First-principles data

low-cristobalite SiO$_2$(101) with 4.9 single silanol groups per square nanometre, reaction O-SiMe2(NMe2)* + N2O → O-SiMe(NMe2)(OMe)* + N2 (oxidant's insertion; following O-H* + SiMe2(NMe2)2 → O-SiMe2(NMe2)* + HNMe2; the grafted Si is bonded to one O of the surface), surface supercell of 1.63 nm² / ωB97M-V//r2SCAN+rVV10 (remark: not checked against measurements) / E$_{ads}$ of the unreacted molecule (negative = bound) -0.28 eV / reaction energy from separated reactants to separated products -3.52 eV / E(separated products, best site found) − E(separated reactants) -3.67 eV / product-complex energy relative to the separated reactants (products adsorbed, not yet desorbed) -3.69 eV / E$_{des}$ of the gaseous product 0.17 eV
fragmentation of adsorbed CH$_2$CHN(CH$_2$)CH$_2$ into CH$_2$CHNCH$_2$ and CH$_2$ adspecies on Si-terminated NiSi$_2$(111) / harmonic transition-state theory on rev-vdW-DF2 (remark: this method missed its lab check on barriers) / 200 °C forward rate constant, log10(k/s⁻¹) -0.6 / 300 °C forward rate constant, log10(k/s⁻¹) 1.9 / 400 °C forward rate constant, log10(k/s⁻¹) 3.7 / lg(k$_{rev}$/s⁻¹) at 300 °C, site-normalised, unit coverages 5.4
substrate-free ZrO$_2$ film with a thickness of 12 cation layers, cut parallel to the (001) plane of the polar Pca21 crystal, spontaneous polarization along c, positive termination gains 1 F⁻ and negative termination has 1 O swapped for F, both per 27 Å² / one-shot HSE06 on r2SCAN+rVV10 orbitals and geometries (remark: not checked against measurements) / surface formation energy (mean of both faces, relative to the crystal and free HF and H2O at 0 K) 1.0 J/m2 / energy with respect to the bulk monoclinic (P21/c) phase and isolated HF and H$_2$O molecules at 0 K 195.8 meV per cation / energy of the parent bulk crystal relative to the bulk monoclinic (P21/c) phase 62.4 meV per cation
He + Fe system (two neutral atoms in free space), lowest-energy state found, separate α and β spatial orbitals / scalar-relativistic r2SCAN / ⟨S²⟩ value at R = 0.25 Å 2.01 / ⟨S²⟩ value at R = 0.3 Å 2.01 / ⟨S²⟩ value at R = 0.35 Å 2.01 / ⟨S²⟩ value at R = 0.4 Å 2.01 / ⟨S²⟩ value at R = 0.45 Å 2.01 / ⟨S²⟩ value at R = 0.5 Å 2.01
aniline adsorbed on bare monoclinic HfO2(001), coverage 0.95 per nm², intact / rev-vdW-DF2//r2SCAN+rVV10 (remark: the surface is metastable, as it has a lower form) / adsorption energy (negative if bound) -1.43 eV
MoF$_6$/NiSi(010), clean surface, Pnma setting (b shortest), non-dissociative adsorption, θ = 0.89 nm⁻² / vdW-DF2 (remark: not checked against measurements; partly dissociated, with a bond stretched by over 18%; the thin slab distorts; the surface is metastable, as it has a lower form; at best metastable, as a reacted form is lower in r2SCAN+rVV10) / adsorption energy (negative if bound) -2.72 eV
Si$_{0.5}$Ge$_{0.5}$(100)-(2×1), with one Cl on each dimer atom, etch step (*Ge)(*Si)SiCl2 + Cl(g) → (*Si)SiCl3 + *Ge• (Cl• breaking the Si-Ge back bond, from the Si side; once the site has reacted with 1 Cl2), cell area 1.22 nm² / r2SCAN+rVV10 (remark: includes the strain of a crowded layer; its electronic state is in doubt; one random arrangement of the alloy; without the halogen atom's spin-orbit coupling) / zero-point vibrational energy correction to the reaction energy, separated reactants to product 0.03 eV
cubic CoAl (Pm$\bar{3}$m, no. 221), V_Co–S complex, S coordinated by 8 Al and 6 Co / DFT-r2SCAN (remark: run without spin, though r2SCAN would give the crystal moments; rough, from a coarse k-mesh) / V$_{rel}$ 7.0 Å^3
cubic NbO (Pm$\bar{3}$m, no. 221), r2SCAN-relaxed structure / LAK / ρ₀λ figure of merit in the constant-mean-free-path approximation 11.7 ×10⁻¹⁶ Ω m²
wurtzite ZnO doped with Si (4.17% of cation sites), charge-compensated by cation vacancies (4.17% of cation sites), relaxed lattice parameters and positions (zero stress), one Zn$_{44}$Si$_2$O$_{48}$ SQS, no configurational averaging / r2SCAN+rVV10 (remark: this method missed its lab check) / ion-clamped dielectric constant perpendicular to c 4.15 / ε$_∞$,∥ 4.21
pristine α-Al$_2$O$_3$(0001), reaction Al(OiPr)* + iPrOH(g) → Al(OiPr)2* + H* (on O) at a top Al atom (originally bonded to 3 O), cell area 1.37 nm² / ωB97M-V//r2SCAN+rVV10 (remark: not checked against measurements) / ligand-uptake reaction energy -2.78 eV
the gas-phase dissociative ionization e⁻ + Mo(NtBu)H → MoH⁺ + NtBu + 2 e⁻ / r2SCAN-D4//ωB97X-D3(BJ) (remark: not checked against measurements) / minimum energy thermochemically required for the reaction at 0 K 11.85 eV
cod adsorbed on Ir(211), cod: 1,5-cyclooctadiene / rev-vdW-DF2 / minimum adsorbate–surface C–Ir distance 2.17 Å / longest C-C bond length in the adsorbate 1.53 Å
a-InGaZnO (In:Ga:Zn = 4:1:1), Ga atom (bonded to 4 O at 1.79 to 1.92 Å), defect-free, melt-quenched sample 2 / DFT-r2SCAN (remark: such values missed their lab check; a learned potential made the glass) / nuclear quadrupole coupling constant C_Q of ⁷¹Ga 18.6 MHz / η$_Q$ 0.59
bare non-crystalline InGaZnO$_4$, Cl atom (bonded to 2 Zn of the surface) of reacted HCl (split into Cl (on Zn) and H (on O)), adsorbate coverage of 0.86 per nm² / HSE06 ΔSCF on r2SCAN+rVV10 geometries (remark: its lab check passed, but had no case like this; one small patch, and a learned potential made the glass; other products may be lower) / chlorine 2p3/2 ionisation energy referred to the adsorbate-free surface's vacuum level after calibration against a single measured line 204.58 eV
CHCHCCHC adsorbed on Si-terminated C49-TiSi2(021) (axes a < c < b) / r2SCAN+rVV10//rev-vdW-DF2 (remark: the same calculation in rev-vdW-DF2 missed its lab check) / ΔE$_f$ [CH$_4$(g)/H$_2$(g) reference] 6.03 eV